At the r²SCAN+U level, α-Cu₃V₂O₈ shows a shear modulus G of 34 GPa and a tensile modulus of 90 GPa.

According to r²SCAN, the (116) surface of Mg4In2N (I41/amd) has an E_surf of 0.94 J/m².

According to r²SCAN, LaAu₃Sn₂ (Immm) has a theoretical density of 11.38 g/cm3, a signed distance to the hull of all other phases (positive above) of 39 meV per atom, a cohesive energy Ec of 3.99 eV per atom and a D(EF) of 0.33 per eV per atom.

According to r²SCAN, Hf₂AlC MAX phase (P6₃/mmc) has a theoretical density of 9.94 g/cm3, a signed distance to the hull of all other phases (positive above) of 24 meV per atom, a cohesive energy Ec of 6.80 eV per atom and a D(EF) of 0.27 per eV per atom. In experiments on it, the density is 9.94 g/cm³ (theoretical density from lattice parameters).

According to the study of doping limits (r²SCAN, against HSE06's band edges), Pr₂Ti₂O₅S₂ (I4/mmm) has an n-type dopability limit below the conduction-band minimum (CBM) of -0.83 eV.

At the r²SCAN level, the (130) facet of CsSrI₃ (Cmcm) shows a VBM depth below vacuum of 5.83 eV.

At the G₀W₀@r²SCAN level, In6WO12 (R-3) shows a calculated electronic energy gap Eg in the G0W0 approximation of 3.86 eV.

At the r²SCAN level, the (112̄0) facet of RbCoNiAl₉ (P6̄m2) (non-spin-polarized) shows an E_surf of 1.30 J/m².

According to r²SCAN+rVV10, KSbO2 (C2/c) has an E_form of -1.70 eV per atom.

At the r²SCAN level, C14 Nb₂Ni₃Si shows a magnetic moment per atom of 0.51 μB per atom.

At the DD-RSH-CAM level, 27R-SiC (R3m) shows a calculated DD-RSH-CAM minimum direct gap minus fundamental gap of 1.29 eV.

At the r²SCAN+D4 level, Hf₂AsTe₂ (R3̄m) shows a K0 of 38 GPa.

At the r²SCAN+rVV10 level, Tl₂S (R3) shows an E_form of -0.42 eV per atom. In experiments on Tl2S (R-3), the formation enthalpy is -22.7 kcal/mol (298 K).

According to r²SCAN, Ti₂Cd (I4/mmm) has a magnetic moment per atom of 0.00 μB per atom.

According to r²SCAN+rVV10, Sn₆GeO₈ (F4̄3m) has a magnetic moment per atom of 0.00 μB per atom.

According to HSE06, InO (Pbca) has a magnetic moment per atom of 0.00 μB per atom.

According to HSE06, Pb₇Ti₈SiO₃₂ (Fmm2) has a volume of 11.6 Å³ per atom.

According to r²SCAN, Mg16Hf7MoO32 (C2/m) (remark: the magnetic order is undecided) has a max. atomic moment of 1.09 μB, a Js of 0.03 T and a magnetic energy difference ΔE = E_other − EFM (lowest-energy other order) of 0.0 meV per magnetic atom.

At the r²SCAN level, a dilute Ta solute in W3Mo (Fm-3m) shows a ΔH_sol(Ta) of -0.60 eV, a solution enthalpy ΔH_sol of Ta at the solid solubility limit of 0.01 eV and a ΔV per Ta atom of 1.6 Å3.

At the r²SCAN level, the (0001) facet of Sr₂ZnSn₃ (P6₃/mmc) (remark: on the first side of (0001), next to Sn and Sr) shows a dissociative adsorption barrier of gas-phase H₂ (r2SCAN) of 0.156 eV, a transition-state (TS) energy for H₂ splitting at the r2SCAN level of 0.16 eV and a r2SCAN dissociative adsorption energy of H₂ (adjacent fragments) of -0.22 eV.

At the HSEsol level, MgGa₂Te₂Se₂ (C2) shows a magnetic moment per atom of 0.00 μB per atom.

According to HSE06, Ag₁₆Mg₈Ge₇O₂₈(CO₄) (I4̄) has a calculated energy band gap of 1.97 eV.

According to DD-r²SCANH with spin-orbit coupling, Cs₃Ca₂I₂Cl₅ (I4/mmm) has a calculated energy band gap of 6.85 eV.

According to r²SCAN+rVV10, the (0001) facet of Mg₂In₂Se₅ (P3̄m1) has a VBM depth below vacuum of 5.51 eV.

At the r²SCAN level, Ta4Nb2W3 (I4/mmm) shows a K0 of 227 GPa.

At the r²SCAN level, GdFeSi (P4/nmm) shows a max. atomic moment of 7.20 μB and a Js of 1.67 T. When it is measured, the saturation moment per atom is 2.37 μB (PbFCl type).

At the r²SCAN level, Ca₃Al₂O₆ (P1) shows a shear modulus G of 37 GPa and a tensile modulus of 93 GPa. Experimentally, Ca3Al2O6 (Pa-3) has a Young's modulus of 145 GPa.

At the r²SCAN+rVV10 level, Mg₄Te₃S (Pmn2₁) shows a theoretical density of 3.51 g/cm3, a signed distance to the hull of all other phases (positive above) of 28 meV per atom and a cohesive energy Ec of 3.40 eV per atom.

According to r²SCAN+rVV10, NaIn5Te8 (P-42m) has a magnetic moment per atom of 0.00 μB per atom.

According to r²SCAN, Pt₃Te₂ (P3̄m1) has a volume of 23.9 Å³ per atom.

At the PBEsol level, Ti₄O₅ (I4/m) shows a K0 of 220 GPa.

At the r²SCAN+U level, La₃MoO₆ (R3̄) shows an E_form of -3.32 eV per atom.